DFT results

- ScPd<sub>4</sub>Ga (C2/m, No. 12): r2SCAN mean imaginary dielectric constant ε₂ due to interband transitions at wavelengths of 800 to 2500 nm 33